DFT results

Compound & Symmetry & System & Functional & Remark & Result \\
\hline
hexagonal Fe$_6$GaGe & P$\bar{6}$m2 & -3% biaxial strain in (0001), no Poisson relaxation & WC & - & DOS near E$_F$ (about ±0.2 eV) 0.756 states/eV per atom; degree of spin polarisation around E$_F$ 0.46 %; largest atomic spin magnetic moment 2.099 μB \\
HfSeBr2 & R3m & - & MACE-MPA-0 (machine-learned potential) & without LO-TO splitting & highest-frequency Γ mode without LO–TO splitting 322 cm-1 \\
tetragonal Cs$_2$CrClBr$_5$ & I4mm & ferromagnetic (110) sheets with alternating magnetization & r2SCAN meta-GGA & - & DOS near E$_F$ (about ±0.4 eV) 1.306 states/eV per atom; largest atomic spin magnetic moment 2.845 μB; ΔE vs. ferromagnetic start 40.70 meV per Cr atom \\
orthorhombic Ca$_3$LaSe$_4$ & Cmmm & under uniaxial strain of -0.75% in the [010] direction & r2SCAN meta-GGA & - & largest La–ligand distance in the first coordination shell 3.034 Å; average strain perpendicular to the loading direction 0.097 % \\